| Formula | Symmetry | System | Method | Result |
|---|---|---|---|---|
| PdWP2 | P6_3/mmc, #194 | Bi_{P}, site fraction 1/16 | DFT (PBEsol) | density of states within about 0.4 eV of the Fermi energy 0.324 states/eV per atom |
| Ni8Ge | I4/mmm | neutral Ni vacancy (next to 2 Ge and 10 Ni), 27-atom cell | DFT (r2SCAN) | density of states within about 0.4 eV of the Fermi energy 1.046 states/eV per atom; max. atomic spin moment ms 0.623 μB |